DFT results

trigonal GaWHfC (P-3m1, no. 164) by revTPSS → DOS near E_F (about ±0.2 eV) 0.353 states/eV per atom
tetragonal RhZr2Mg (P4mm, no. 99), 1.5 GPa by optB88-vdW → DOS near E_F (about ±0.2 eV) 0.508 states/eV per atom, Fermi velocity averaged over the Fermi surface 3.986 10⁵ m/s